[hybrid DFT (HSE06)] 4H-SiC (space group P63mc), B on C's site next to Cl on C's site, 4H polytype, charge +1, spin 1/2, on the hexagonal site of C and the quasi-cubic site of C, about Cs symmetry, nucleus: B with 4 Si at 1.85 to 1.94 Å, part of the defect, 5.39 Å from the atom with the most spin (remark: in a test radical the isotropic part was over 25% off the all-electron value): smallest-magnitude principal value of the ¹¹B hyperfine tensor = -0.14 MHz, principal ¹¹B hyperfine coupling constant with the second-largest absolute value = -0.16 MHz, largest-magnitude principal value of the ¹¹B hyperfine tensor = 0.26 MHz, part of the ¹¹B hyperfine constant a_iso due to core-electron spin polarization = -0.07 MHz
[harmonic transition-state theory on rev-vdW-DF2] CO* → C* + O* step on the Co/Si-terminated CoSi(100) surface at a CO precoverage of 3.4 per nm², lateral cell area: 1.17 nm² (remark: this method missed its lab check on clean surfaces' barriers): log10(k_f/s⁻¹) at 200 °C = -15.9, log10(k_f/s⁻¹) at 300 °C = -11.0, log10(k_f/s⁻¹) at 400 °C = -7.6, log10 of the reactive uptake coefficient at 300 °C, excluding site blocking by the layer = -8.9
[r²SCAN+rVV10//rev-vdW-DF2] reaction Ir(cod)(Cp)* → Ir(Cp)* + cod* on Ir(100), cod: 1,5-cyclooctadiene (remark: the same calculation in rev-vdW-DF2 missed its lab check; only an estimate, as no saddle converged): activation energy (E_a) relative to the adsorbed reactant state = 3.23 eV, saddle-point energy with respect to the gaseous reactant = 1.02 eV
[DFT (r2SCAN)] O vacancy near the interface of nitrided SiO2 on 4H-SiC(11-20), layer: amorphous SiO2, distance from interface 1: 2.6 Å, bonded atoms: 2 Si (remark: one site in one model; a metastable level in HSE06; its rebonding leaves an atom further out short of a bond; not converged with the cell's size; a charge may be bound only by the small cell; the same calculation in HSE06 missed its lab check): +2/+1 trap level above the valence band edge of 4H-SiC = 0.47 eV
[r²SCAN-D4//ωB97X-D3(BJ)] gas-phase dissociative electron attachment e⁻ + TeH(NHtBu) → TeH + NHtBu⁻ (remark: not checked against measurements): thermodynamic threshold energy at 0 K = 1.12 eV
[harmonic transition-state theory on r²SCAN+rVV10//rev-vdW-DF2] Al(CH3CH(CH2)CH3)(EtCp)(ads) → Al(CH3CH(CH2)CH3)(ads) + EtCp(ads) on RuAl(110) (mixed Al/Ru termination) (remark: the same calculation in rev-vdW-DF2 missed its lab check on barriers; an adsorbate's ring lies on the surface, and has nearly left its metal; the slab's lower magnetic state isn't used): log10(k_f/s⁻¹) at 200 °C = 11.2, log10(k_f/s⁻¹) at 300 °C = 11.6, log10(k_f/s⁻¹) at 400 °C = 11.8
[HISS] O vacancy near the interface of a-HfO2 on ML WS2, layer: amorphous HfO2, distance from interface 2: 1.6 Å, bonded atoms: 3 Hf (remark: one site in one model; one charge is only metastable; the defect moves or rebonds away from this site; not converged with the cell's size; a lower structure may be missing; the same calculation in HSE06 missed its lab check): thermodynamic charge transition level ε(+2/0) relative to the valence band maximum of monolayer WS2 = 3.39 eV
[r²SCAN+rVV10] silicon (100)-(2×1) with a single bromine on each dimer atom, after 5.1 Br per nm² are replaced by fluorine, A = 1.18 nm² per surface cell (remark: this method missed its lab check on level shifts): ΔV_vac relative to the unmodified surface, referenced to the bulk-like potential in the slab interior = 0.50 eV
[G0W0@ωB97X-D3(BJ)//ωB97X-D3(BJ)] gaseous GeH3(OtBu), name: (tert-butoxy)germane: electron binding energy of occupied level 1, numbered downward from the highest with degenerate levels taken together = 10.0 eV, electron binding energy of occupied level 2, numbered downward from the highest with degenerate levels taken together = 10.6 eV, electron binding energy of occupied level 3, numbered downward from the highest with degenerate levels taken together = 12.3 eV, electron binding energy of occupied level 4, numbered downward from the highest with degenerate levels taken together = 12.7 eV, electron binding energy of occupied level 5, numbered downward from the highest with degenerate levels taken together = 12.8 eV, electron binding energy of occupied level 6, numbered downward from the highest with degenerate levels taken together = 13.2 eV
[LAK on r²SCAN geometries] amorphous phase of In-Ga-Zn-O with 5:1:3 cation stoichiometry, O atom (bonded to 3 In; 3.26 Å from the defect) at interstitial H (charge -1; as H on metal; nearest metals In at 1.8 Å, In at 1.9 Å, Zn at 2.7 Å, Zn at 3.4 Å and In at 3.4 Å) (remark: such values missed their lab check; a learned potential made the glass; usually not the lowest form at this charge; includes a lasting rearrangement of the glass): ¹⁷O QCC (C_Q) = 4.67 MHz
[LC-ωPBE-D3(BJ)/SMD//B3LYP-D4] Si-Ge bond oxidation by H2O2 + HCl in water (SiGe, cluster model SiH3-GeH3), extra explicit H2O: 3, etchant: 1 M and preassociated, oxidation: single-step (remark: this method missed its lab check; ωB97M-V's barriers for Ge and SiGe are far above those from measured etch rates): ΔG‡ at 25 °C (maximum rise in G from the reactants or any prior minimum) = 147.6 kJ/mol, log₁₀(k_TST/s⁻¹) per bond (25 °C, [preassociated etchant] = 1 M) = -13.1
[ωB97M-V/SMD//B3LYP-D4] H3O⁺-assisted hydrolysis of ScF2(H2O)–NHSc(OH)2(H2O) (a cluster mimicking ScN) at the Sc–N bond in water, hydrolytic pathway, 1 M etchant, 3 added explicit waters (remark: this method missed its lab check; the change with temperature is unreliable; the metal has fewer neighbors than in many solids, so may react far more easily than its film; the metal may hold too few waters; ωB97M-V's barriers on metals are below measured ones; forms with a further bridge, which can be much lower, were left out): ΔG‡ at 80 °C (maximum rise in G from the reactants or any prior minimum) = 62.4 kJ/mol, decadic logarithm of the Eyring–Polanyi rate per bond in s⁻¹ at 80 °C with etchant at 1 mol dm⁻³ = 3.6, ΔG‡ at 160 °C (maximum rise in G from the reactants or any prior minimum) = 65.4 kJ/mol, decadic logarithm of the Eyring–Polanyi rate per bond in s⁻¹ at 160 °C with etchant at 1 mol dm⁻³ = 5.1
[HSE06 on r²SCAN geometries] single Co impurity atom in a bond-switched amorphous SiO2 network at ordinary density, lowest-energy site per supercell, averaged over supercells (remark: not checked against measurements; the glass is a bond-switching model): (2+/+) thermodynamic transition level above the valence band edge = 2.90 eV, (+/0) thermodynamic transition level above the valence band edge = 5.28 eV, (0/−) thermodynamic transition level above the valence band edge = 5.51 eV
[r²SCAN-D4/SMD//B3LYP-D4] aqueous cleavage of the Sn-O bond of Sn(CH3)2(OH)-OSn(OH)2CH3 (a cluster model of a tin-oxo resist) by F⁻, microsolvated by 3 extra waters, 1 mol/L etchant, metal binds the entering ligand first (remark: this method missed its lab check; the change with temperature is unreliable; rough, as its top isn't a saddle; the metal has fewer neighbors than in many solids, so may react far more easily than its film; the metal may hold too few waters; ωB97M-V's barriers on metals are below measured ones; forms with a further bridge, which can be much lower, were left out): decadic logarithm of the Eyring–Polanyi rate per bond in s⁻¹ at 80 °C with etchant at 1 mol dm⁻³ = 8.9
[rev-vdW-DF2] the reaction AlH(CH3)2* → Al(CH3)2* + H* on Al-terminated θ-CuAl2(001) precovered with 1.1 iPr-amd per nm², 1.83 nm² cell, iPr-amd: N,N'-diisopropylacetamidinate (remark: this method missed its lab check on clean surfaces' barriers): activation energy (E_a) relative to the adsorbed reactant state = 0.48 eV, reverse reaction barrier with respect to separately adsorbed products = 0.15 eV, saddle-point energy with respect to the gaseous reactant = -1.07 eV
[r²SCAN+rVV10] OH-terminated amorphous SiO2 (4.1 OH nm⁻²), band of the symmetric C-H stretch of CH3 bonded to C (mixed with the symmetric C-H stretch of CH2 bonded to C and O; one mode per cell) at the reacting site after the step O-H* + SiMe3(OEt) → O-SiMe2(OEt)* + CH4, A_cell = 1.5 nm² (remark: one small patch, and a learned potential made the glass; the product may have lower forms): average length of the stretching bonds = 1.093 Å, k_∥ (Cartesian, interatomic, along the bond) = 30.0 eV/Å², portion of the band attributable to the stated motion = 59 %
[r²SCAN with half a core hole] amorphous phase of In-Ga-Zn-O with 1:1:4 cation stoichiometry, O atom (neighbours Ga at 1.91 Å (which has 4 O), Ga at 1.98 Å (4 O), Zn at 2.03 Å (4 O), In at 2.29 Å (5 O); 3.05 Å from the defect) at an O vacancy (charge +2; the missing O was bonded to 2 In and 2 Zn; nearest metals Zn at 2.2 Å, Zn at 2.2 Å, Ga at 2.7 Å, In at 2.8 Å and In at 2.9 Å), 1 eV smearing, energy calibration from the experimental ZnO peak position (remark: such values missed their lab check; a learned potential made the glass): E_onset (O K-edge, σ = 0.25 Mb) = 532.32 eV, spectral centroid E_c of the oxygen K-edge absorption in the range 528 to 548 eV = 538.94 eV, O K-edge XANES peak energy (peak 1 of 3) = 535.8 eV, energy of the 2nd of 3 maxima in the oxygen K-edge X-ray absorption spectrum = 539.0 eV, energy of the 3rd of 3 absorption maxima at the oxygen K edge = 540.8 eV
[HSE06//r²SCAN+rVV10] isolated Zr adatom on the bare GaN(10-10) surface (remark: the same calculation in r2SCAN+rVV10 missed its lab check on barriers; the adatom is metastable, as it's lower once it enters or rearranges the surface; assumes that the spin changes freely along the path): hopping barrier along the easiest diffusion direction = 1.284 eV, hopping diffusion barrier along the second easiest direction = 3.584 eV
[binary-encounter-Bethe (BEB) theory on G0W0 levels//ωB97X-D3(BJ)] gaseous TeMe(SH), name: methyl(sulfanyl)tellurium (remark: not checked against measurements): total cross section for ionization by electron impact at 70 eV = 13.2 Å², total cross section for ionization by electron impact at 100 eV = 12.2 Å², total cross section for ionization by electron impact at 200 eV = 8.98 Å², total cross section for ionization by electron impact at 500 eV = 4.97 Å², total cross section for ionization by electron impact at 1000 eV = 2.94 Å²
[r²SCAN with semicore states] amorphous Ga-Zn oxide (Ga:Zn = 2:1), O atom (bonded to 2 Ga at 1.78 to 1.81 Å), defect-free, quenched sample 4 (remark: such values missed their lab check; a learned potential made the glass): ¹⁷O QCC (C_Q) = -4.69 MHz
[HSE06 on r²SCAN geometries] non-crystalline In2O3, O atom (of a hydroxyl; neighbours In at 2.21 Å (which has 5 O), In at 2.30 Å (5 O), In at 2.37 Å (6 O); H at 0.988 Å; 0.99 Å from the defect) at interstitial H (charge -1; as a hydroxyl; nearest metals In at 2.3 Å, In at 2.6 Å, In at 2.7 Å, In at 2.9 Å and In at 3.0 Å) (remark: such values missed their lab check; a learned potential made the glass; metals trap two of the electrons, and in HSE06 such forms are almost never as stable as charge +1; includes a lasting rearrangement of the glass): ¹⁷O QCC (C_Q) = -6.09 MHz, quadrupolar asymmetry parameter η_Q = 0.41
[r²SCAN on r²SCAN+rVV10 geometries] pristine Cu(111), surface Cu atom (bonded to 9 Cu, and to N of the adsorbate; 0.3 Å above the adsorbate-free surface's top heavy atom; Cu-Cu 2.53 to 2.67 Å, Cu-adsorbate N 2.10 Å; one of 2 alike) beside intact adsorbed W(NtBu)2(NMe2)2, at a coverage of 0.67/nm²: net Bader charge of the copper atom in the ground state = 0.09 e, Bader charge of Cu with the core hole (hole charge included) = 0.58 e
[r²SCAN-D4//ωB97X-D3(BJ)] gas-phase dissociative electron attachment e⁻ + Nb(O)Et3 → Nb(O)Et2⁻ (rearranged) + C2H5 (remark: not checked against measurements; a ground state's spin is unsure): thermodynamic threshold energy at 0 K = 1.97 eV
[r²SCAN with a full core hole] amorphous In-Zn oxide (In:Zn = 1:2), O atom (neighbours Zn at 1.91 Å (which has 4 O), Zn at 1.96 Å (4 O), Zn at 2.00 Å (4 O), In at 2.18 Å (5 O)), defect-free, quenched sample 1, 1 eV broadening, energy scale calibrated to ZnO's measured peak (remark: not checked against measurements; a learned potential made the glass): cross section at the 1st of 2 maxima in the O K-edge NEXAFS spectrum = 0.93 Mb, oxygen K-edge photoabsorption cross section at peak 2 of 2 = 0.99 Mb
[r²SCAN with semicore states] amorphous Ga-Zn mixed oxide with a molar Ga-to-Zn ratio of 1:2, O atom (bonded to 2 Ga and 1 Zn at 1.83 to 1.88 Å), undefected host, quenched structure no. 5 (remark: such values missed their lab check; a learned potential made the glass): ¹⁷O QCC (C_Q) = 5.80 MHz
[PBEsol + non-self-consistent spin-orbit coupling on rescaled r²SCAN geometries] Al3Zr (space group I4/mmm), free-standing 2 nm thick (101) film, D0₂₃ structure, symmetric Al-terminated slab of 41 layers, cut 0.49 Å above the next Al atomic plane: density of states at the Fermi level = 0.457 states/(eV atom)
[ωB97X-D3(BJ)] gas-phase protolysis transition state [HfCl4···(CH3)2NNH2]‡ leading to Hf(CH3N(CH3)NH)Cl3 + HCl, on the singlet potential energy surface: interatomic distance R(Hf-Cl) of the cleaving bond = 3.12 Å, MBO(Hf–Cl) for the breaking bond = 0.23, interatomic distance R(H-N) of the cleaving bond = 1.75 Å, MBO(H–N) for the breaking bond = 0.10, d(Hf–N) of the forming bond = 2.08 Å, MBO of the forming Hf–N bond = 1.20
[r²SCAN on r²SCAN+rVV10 geometries] OH-covered β-Ga2O3(010) (terminal hydroxyl density 5.8 nm⁻², bridging hydroxyl density 5.8 nm⁻²), adsorbed product of the step OH* + HCOOH → O2CH* + H2O, at a coverage of 0.73/nm² (remark: the product may have lower forms): vacuum-level shift upon adsorption (vs. the adsorbate-free surface) = -0.03 eV
[r²SCAN on r²SCAN+rVV10 geometries] fluorinated ZnO(10-10) (wurtzite) with F at 11.9 per nm², surface O atom (bonded to 3 Zn; 2.7 Å below the adsorbate-free surface's top heavy atom) beside intact adsorbed SiMe3(NMe2), at a coverage of 0.75/nm² (remark: the surface is metastable, as it has a lower form; a bond of the surface opens): net Bader charge of the oxygen atom in the ground state = -1.24 e, Bader charge of O with the core hole (hole charge included) = -0.77 e
[r²SCAN+rVV10] Bi_n cluster (n = 4) adsorbed on a 1T-phase SnS2 monolayer, most stable isomer not lying flat on the surface: minimum Bi-Bi interatomic distance in the cluster = 2.97 Å, distance to the nearest surface S atom = 3.72 Å, net Bader charge of the cluster = 0.23 e, net Hirshfeld spin moment of the cluster = 0.0 Bohr magnetons, metal–support adhesion energy of the whole cluster, with the free cluster held in its adsorbed shape (positive if bound) = 0.61 eV
[TASK] V_O + H near the interface of amorphous SiO2 on single-layer MoS2, z = 1.8 Å into amorphous SiO2, with z = 0 at interface 1 (remark: one site in one model; shallow levels aren't counted; includes a wider rearrangement of the stack): most stable charge state for E_F at the valence band maximum of monolayer MoS2 = 1 e, equilibrium charge state (E_F at the 1L-MoS2 CBM) = 0.00 e
[rev-vdW-DF2 with spin-orbit coupling] bilayer of MoSiGeN4 (N-Ge-N-Mo-N-Si-N from the bottom) on WSi2N4 in AbBcBbA BaAcAaB stacking, site letters run upward, cations lowercase and anions uppercase, layers constrained to equal in-plane lattice constants (remark: not checked against measurements): VBM at Γ relative to the vacuum level above = -4.654 eV, layer 1 contribution to the VBM (layers counted from the bottom) = 99 %, layer 2 contribution to the VBM (layers counted from the bottom) = 1 %, CBM energy at the K point referenced to the top-surface vacuum level = -3.957 eV, layer-projected weight of the conduction band minimum (CBM) on layer 1 from the bottom = 0.00 %, layer-projected weight of the conduction band minimum (CBM) on layer 2 from the bottom = 100 %